Computed values

At the LDA on r2SCAN+rVV10 geometries level, a short-circuited W(110)/Hf0.5Zr0.5O2(001)/W(110) capacitor with a polar Pca2_1 film (8 cation planes thick, ordered alloy, bcc W strained to fit the film, abrupt single-domain model, polarization counted from cubic fluorite, with W in place of all the outermost cations and 1 O added for each outermost cation at its top interface, at the top electrode) (remark: the same calculation in r2SCAN+rVV10 missed its lab check; includes any change in the interface's bonding) shows a Φn(P away from electrode) − Φn(P toward electrode) of 0.84 eV. At the PBEsol on r2SCAN+rVV10 geometries level, a short-circuited ZrN(111)/Al0.67Sc0.33N(0001)/ZrN(111) capacitor with a wurtzite film and Zr-terminated electrodes (8 cation planes in the film, cation-ordered with zigzag chains of the minority species, lattice mismatch taken up by straining the rock-salt ZrN, sharp-interface monodomain model) (remark: the same calculation in r2SCAN+rVV10 missed its lab check; a band edge may be pinned at the Fermi level; includes any change in the interface's bonding) shows a Φn(P away from electrode) − Φn(P toward electrode) of 0.40 eV. According to r2SCAN+rVV10, a short-circuited TiN(111)/Al0.67Sc0.33N(0001)/TiN(111) capacitor with a wurtzite film and Ti-terminated electrodes (8 cation planes thick, ordered alloy with zigzag chains of the rarer cation, rock-salt TiN strained to fit the film, abrupt single-domain model, with 1 N added for each outermost cation at its top interface, at the bottom electrode) (remark: this method missed its lab check; the electrode is strained by up to 5.6%; an electrode reconstructed; includes any change in the interface's bonding) has a Φn(P away from electrode) − Φn(P toward electrode) of -0.99 eV, a ferroelectric modulation of the electron barrier height after scaling to a thick film (polarisation away from minus towards the electrode) of -0.95 eV and an effective screening length of the electrodes of -0.040 Å. At the r2SCAN+rVV10 level, a short-circuited Mo(110)/Hf0.5Zr0.5O2(001)/Mo(110) capacitor with a polar Pca2_1 film (single-domain ordered alloy film of 8 cation planes at a biaxial strain of +2%, atomically sharp contacts to bcc molybdenum strained to match it, polarization with respect to the cubic fluorite phase) (remark: this method missed its lab check; includes any change in the interface's bonding) shows a Φn(P away from electrode) − Φn(P toward electrode) of 0.11 eV, a ferroelectric modulation of the electron barrier height after scaling to a thick film (polarisation away from minus towards the electrode) of 0.11 eV and an effective screening length of the electrodes of 0.010 Å. At the PBEsol on r2SCAN+rVV10 geometries level, a shorted capacitor of wurtzite ZnO (0001) between Nb-ended NbN(111) electrodes (8 cation planes thick, rock-salt NbN strained to fit the film, single domain) (remark: the same calculation in r2SCAN+rVV10 missed its lab check; an interface reacted; carriers spilled into the film in r2SCAN+rVV10, so barriers and fields reflect a pinned band edge, not the interface; includes any change in the interface's bonding) shows a Φn(P away from electrode) − Φn(P toward electrode) of -0.70 eV. According to TASK on r2SCAN+rVV10 geometries, tetragonal-phase (P4mm) BaTiO3(001) with RuO2-terminated SrRuO3(001) top and bottom contacts shorted together (21 cation layers, BaO-terminated, cubic perovskite SrRuO3 strained to match the film, abrupt interfaces, single domain) (remark: the same calculation in r2SCAN+rVV10 missed its lab check; sensitive to spin; a band edge is near the Fermi level in r2SCAN+rVV10, so carriers may spill into the film; includes any change in the interface's bonding) has a Φn(P away from electrode) − Φn(P toward electrode) of 0.95 eV. According to PBEsol on r2SCAN+rVV10 geometries, a shorted capacitor of wurtzite AlN (0001) between Re(0001) electrodes (8 cation planes thick, hcp Re strained to fit the film, abrupt single-domain model) (remark: the same calculation in r2SCAN+rVV10 missed its lab check; includes any change in the interface's bonding) has a Φn(P away from electrode) − Φn(P toward electrode) of -0.26 eV. At the PBEsol on r2SCAN+rVV10 geometries level, a Pca21 ZrO2(001) capacitor with NiO2-terminated LaNiO3(001) electrodes under short-circuit boundary conditions (8 cation planes thick, cubic perovskite LaNiO3 strained to fit the film, abrupt single-domain model, polarization counted from cubic fluorite) (remark: the same calculation in r2SCAN+rVV10 missed its lab check; the electrode is strained by up to 5.7%; an electrode reconstructed; carriers spilled into the film in r2SCAN+rVV10, so barriers and fields reflect a pinned band edge, not the interface; includes any change in the interface's bonding) shows a Φn(P away from electrode) − Φn(P toward electrode) of 0.24 eV. According to RPBE on r2SCAN+rVV10 geometries, a shorted capacitor of tetragonal (P4mm) PbZr0.5Ti0.5O3 (001) between SrO-ended SrNbO3(001) electrodes (17 cation planes thick, ending in (Zr,Ti)O2, ordered alloy, cubic perovskite SrNbO3 strained to fit the film, abrupt single-domain model) (remark: the same calculation in r2SCAN+rVV10 missed its lab check; sensitive to the k-mesh; carriers spilled into the film in r2SCAN+rVV10, so barriers and fields reflect a pinned band edge, not the interface; includes any change in the interface's bonding) has a Φn(P away from electrode) − Φn(P toward electrode) of 0.80 eV. According to PBEsol on r2SCAN+rVV10 geometries, a short-circuited TaC(111)/Al0.67Sc0.33N(0001)/TaC(111) capacitor with a wurtzite film and C-terminated electrodes (8 cation planes in the film, cation-ordered with zigzag chains of the minority species, lattice mismatch taken up by straining the rock-salt TaC, sharp-interface monodomain model) (remark: the same calculation in r2SCAN+rVV10 missed its lab check; includes any change in the interface's bonding) has a Φn(P away from electrode) − Φn(P toward electrode) of -0.37 eV. According to RPBE on r2SCAN+rVV10 geometries, tetragonal-phase (P4mm) PbTiO3(001) with SrO-terminated SrRuO3(001) top and bottom contacts shorted together (17-cation-layer film, TiO2 termination, biaxial epitaxial strain of -1%, SrRuO3 (cubic perovskite) strained to the film lattice, abrupt monodomain model) (remark: the same calculation in r2SCAN+rVV10 missed its lab check; sensitive to spin; carriers spilled into the film in r2SCAN+rVV10, so barriers and fields reflect a pinned band edge, not the interface; includes any change in the interface's bonding) has a Φn(P away from electrode) − Φn(P toward electrode) of 1.54 eV. At the PBEsol with a finer k-mesh on r2SCAN+rVV10 geometries level, a wurtzite-phase Al0.67Sc0.33N(0001) layer between two aluminum (111) contacts held at the same potential (8 cation planes thick, ordered alloy with zigzag chains of the rarer cation, fcc Al strained to fit the film, abrupt single-domain model, with 1/3 O added for each outermost cation at its top interface, at the bottom electrode) (remark: the same calculation in r2SCAN+rVV10 missed its lab check; an electrode reconstructed; includes any change in the interface's bonding) shows a Φn(P away from electrode) − Φn(P toward electrode) of -0.08 eV. According to RPBE on r2SCAN+rVV10 geometries, a shorted capacitor of wurtzite AlN (0001) between N-ended WN(0001) electrodes (8 cation planes thick, NiAs-type WN strained to fit the film, abrupt single-domain model) (remark: the same calculation in r2SCAN+rVV10 missed its lab check; an electrode reconstructed; sensitive to spin; includes any change in the interface's bonding) has a Φn(P away from electrode) − Φn(P toward electrode) of -0.08 eV. At the PBEsol on r2SCAN+rVV10 geometries level, a short-circuited TiN(111)/AlN(0001)/TiN(111) capacitor with a wurtzite film and Ti-terminated electrodes (thickness 8 cation planes, B1-TiN strained in plane to the ferroelectric, atomically sharp interfaces, monodomain) (remark: the same calculation in r2SCAN+rVV10 missed its lab check; sensitive to spin; includes any change in the interface's bonding) shows a Φn(P away from electrode) − Φn(P toward electrode) of -0.28 eV. According to PBEsol on r2SCAN+rVV10 geometries, a wurtzite-phase AlN(0001) layer between two aluminum (110) contacts held at the same potential (monodomain ferroelectric 8 cation layers thick, fcc Al constrained to its in-plane lattice, abrupt interfaces) (remark: the same calculation in r2SCAN+rVV10 missed its lab check; includes any change in the interface's bonding) has a Φn(P away from electrode) − Φn(P toward electrode) of -0.04 eV. At the TASK on r2SCAN+rVV10 geometries level, a ferroelectric o-phase (Pca21) Hf0.5Zr0.5O2 (001) layer between two grounded Ti-terminated TiN (111) contacts (8 cation planes thick, ordered alloy, rock-salt TiN strained to fit the film, abrupt single-domain model, polarization counted from cubic fluorite, with 1/2 F added for each outermost cation at its top interface, at the top electrode) (remark: the same calculation in r2SCAN+rVV10 missed its lab check; sensitive to spin; includes any change in the interface's bonding) shows a Φn(P away from electrode) − Φn(P toward electrode) of -0.23 eV.